Simulation summary

Calculations on an O atom (bonded to 2 In and 1 Ga; 3.19 Å from the defect) at interstitial H (charge -1; as H on metal; nearest metals In at 1.7 Å, In at 3.0 Å, Ga at 3.2 Å, In at 3.3 Å and Zn at 3.6 Å) in amorphous InGaZnO4 of low density (4.75 g/cm³) with HSE06 on r2SCAN geometries (remark: such values missed their lab check; a learned potential made the glass; usually not the lowest form at this charge) yield an electric quadrupole coupling constant C_Q of the O-17 nucleus of 6.45 MHz.